Simulation summary

Rb2SnF2Cl4 [C2/m], lattice fixed to that of Rb2GeF2Cl4; r²SCAN0; calculated smallest direct gap: 6.013 eV
BeZn4SeTe4 [Imm2], (100)-plane biaxial strain: +1%; GGA-PBEsol; volume: 25.9 Å³/atom
MgZn3Hg2S5Se [Cm]; HSE; calculated band gap: 1.63 eV
corundum V2O3, (10-10)-plane biaxial strain: -1%; GGA-PBEsol; lowest optical phonon at the zone centre (negative if imaginary): 222.1 cm⁻¹
NaC2O2 [C2/m]; DFT-LDA (remark: doubtful: it relaxed to a cell whose proportions differ from the given one's by over 8%); hole mass (harmonic mean over directions): 2.789 m_e
intermetallic NbPt5 [P2/m]; GGA-PBEsol; calculated band gap: 0.00 eV
intermetallic YZrIn4 [F-43m]; PET-MAD-S 1.6 (machine-learned potential); longitudinal speed of sound in a polycrystal: 3.938 km/s; transverse speed of sound in a polycrystal: 2.143 km/s; elastic Debye temperature: 248.5 K
molybdenum boride (Mo3B4) [Immm]; r²SCAN+D3(BJ)-ATM; volume: 9.5 Å³/atom
GaAl3AsSb3 [P3m1], uniaxial strain ∥ [0001]: +2.4%, transverse dimensions constant; GGA-PBEsol; energy relative to the unstrained cell: 5.582 meV/atom; uniaxial stress, positive in tension: 2.684 GPa
Al3As2Sb [P3m1]; GGA-PBEsol; transverse speed of sound in a polycrystal: 2.985 km/s; elastic Debye temperature: 338.4 K
intermetallic W2RuPt [Pmmm]; HSE; formation energy: -0.15 eV/atom
barium iridium rhodium phosphide (BaIrRhP2) [I-4m2]; GGA-PBEsol; lowest optical phonon at the zone centre (negative if imaginary): 79.27 cm⁻¹; resistivity from phonons at 300 K (in the basal plane): 32.16 μΩ cm; resistivity from phonons at 300 K (along c): 34.56 μΩ cm; electron-phonon coupling constant λ: 0.514; electrons' mean free path at 300 K: 4.809 nm
scandium hafnium zinc nitride (Sc2HfZnN) [P4/mmm]; GGA-PBEsol; resistivity at 300 K: 24.2 μΩ cm
Nb3Mo3NiAl [Pmm2]; PET-OMat-S (machine-learned potential); volume: 16.0 Å³/atom
yttrium gallium silicide (Y2GaSi2) [P4/mbm]; r²SCAN+SOC; formation energy: -0.75 eV/atom
intermetallic Mo2PtNi [Pmmm]; r²SCAN+rVV10; formation energy: -0.14 eV/atom
BaCaZn2Ge2 [P-3m1]; HSE; density of states within about 0.2 eV of the Fermi level: 0.114 states/eV per atom; shear modulus (Hill average): 38.36 GPa; Young's modulus (Hill average): 90.72 GPa; elastic constant C11: 124.9 GPa; elastic constant C12: 21.73 GPa; elastic constant C13: 25.37 GPa
gallium aluminum nitride (GaAl3N4) [R3m], (0001)-plane biaxial strain: -1%; r²SCAN; energy relative to the unstrained cell: 3.657 meV/atom; mean in-plane stress, positive in tension: -5.294 GPa
BeTe [F-43m], +0.5% uniaxial strain along [001]; PET-MAD-S 1.6 (machine-learned potential); volume: 22.7 Å³/atom
C2Cl4S2 [P2_1/c], 6 GPa; evGW0@PBEsol; calculated smallest direct gap: 4.675 eV
CuSiS3 [C2/m]; DFT-LDA; density of states within about 0.2 eV of the Fermi level: 0.639 states/eV per atom; largest spin moment on one atom: 0.000 μB
sodium molybdenum bromide (Na2MoBr6) [R-3], uniaxial strain ∥ [11-20]: -4.5%, transverse dimensions constant; r²SCAN+rVV10; mean distance to the nearest neighbour: 2.609 Å; shortest distance from Br to its first shell of neighbours: 2.540 Å; longest distance from Br to its first shell of neighbours: 2.932 Å
AgAu2AsS4 [I-42m]; PET-OMAD-S (machine-learned potential); formation energy: 0.05 eV/atom
CGeSi4 [Cm]; r²SCAN+rVV10 (remark: doubtful: it includes the strain energy of another functional's geometry); formation energy: 0.18 eV/atom
Cu2InAlSe4 [I-42m]; r²SCAN (remark: without LO-TO splitting); highest zone-center phonon: 369 cm-1
cesium rubidium bismuth fluoride (CsRb2BiF6) [R3], (0001)-plane biaxial strain: +0.5%; GGA-PBEsol (remark: without LO-TO splitting); highest zone-center phonon: 415 cm-1
intermetallic MnPt5 [Cmmm]; SCAN+rVV10; density of states within about 0.2 eV of the Fermi level: 0.761 states/eV per atom; spin polarisation near the Fermi level: 19.80 %; largest spin moment on one atom: 4.100 μB
In2AlNSb2 [I-4m2]; MACE-MPA-0 (machine-learned potential) (remark: doubtful: the cell is unstable against strain in DFT); elastic constant C44: 27.97 GPa; Poisson's ratio (Hill average): 0.357; Vickers hardness (empirical estimate): 2.889 GPa; longitudinal speed of sound in a polycrystal: 3.979 km/s; transverse speed of sound in a polycrystal: 1.875 km/s; elastic Debye temperature: 211.7 K
iridium gallium germanide (IrGaGe) [F-43m]; HSE; volume: 17.0 Å³/atom
ruthenium oxide (RuO4) [C2/c], 6 GPa; DFT-LDA; calculated smallest direct gap: 2.193 eV
strontium gallium oxide (Sr2GaO4) [I4/mmm]; r²SCAN; volume: 13.6 Å³/atom
silver aluminum tin sulfide (AgAlSnS4) [I-4], (001)-plane biaxial strain: +1.6%; DFT-LDA; calculated smallest direct gap: 1.579 eV